First-principles data

| formula | space group | system | method | remark | result | experimental value |
|---|---|---|---|---|---|---|
| Sb$_{2}$Te$_{3}$ | R$\bar{3}$m | atomically thin sheet, 1L | HSE06 | - | IP 5.1 eV | - |
| BaPbS2 | R-3m | (11-20) surface, 6.5 Å film | PBEsol | - | calculated min. direct gap 0.579 eV | - |
| ordered Zr$_{0.2}$Ti$_{0.8}$N | Immm | - | optB88-vdW | - | density of states within about 0.2 eV of the Fermi energy 0.417 states/eV per atom | - |
| L10 CoNi (1 1 0) surface | - | 10.3 Å thin film | SevenNet-0 (machine-learned potential) | - | γ$_{surf}$ 2.0 J/m^2 | - |
| PbAs$_{2}$O$_{6}$ | P$\bar{3}$1m | - | PBE | - | elastic stiffness c44 42.93 GPa; isotropic Poisson ratio (VRH) 0.292; isotropic aggregate V$_{P}$ 5.435 km s⁻¹; S-wave velocity of the polycrystalline material 2.943 km s⁻¹; elastic Debye temperature θ$_{D}$ 409.4 K | - |
| Sc$_{2}$MnSe$_{4}$ | I4$_{1}$/amd | Cr dopant on a Mn site, 1 in every 4 substituted | B3LYP | - | calculated width of the largest electronic gap close to E$_{F}$ 0.668 eV; calculated HOMO-LUMO gap 0.000 eV; net μ$_{spin}$ per cell 19 μ_B; maximum site-projected spin moment 4.399 μ_B | - |
| α-quartz SiO$_{2}$ (0001) surface | P3$_{1}$21 | 9.2 Å thin film | PBE | - | IP 8.4 eV | SiO2 (amorphous): ionisation energy 9.4 eV |
| Pb$_{2}$ZrTiO$_{6}$ | Pm | neutral interstitial Ti, 30-atom supercell, referenced to the pure elements | AM05 | doubtful: it includes the strain energy of another functional's geometry | defect formation enthalpy ΔH$_{f}$ 1.3 eV | - |
| Nb2W2MoS10 | - | Sb substituting for S (site 4 of 5) in a sheet, 1 in 20 | PBEsol | - | calculated width of the largest electronic gap close to E$_{F}$ 1.387 eV; calculated HOMO-LUMO gap 0.000 eV | - |
| ordered InSe$_{0.5}$S$_{0.5}$ | R3m | - | r2SCAN+D3(BJ) | - | unit-cell edge length a 3.949 Å; c-axis length 49.63 Å | - |
| sphalerite-type CdTe (1 1 0) surface | - | 9.2 Å thin film | PBEsol | - | mean nearest-neighbor separation 2.769 Å; film thickness t from the outermost nuclear positions 7.390 Å; shortest interatomic distance d$_{min}$ 2.763 Å | - |
| ordered CaSe$_{0.5}$Te$_{0.5}$ (11$\bar{2}$0) surface | R3m | 4.7 Å thin film | r2SCAN | - | γ$_{surf}$ 0.4 J/m^2 | - |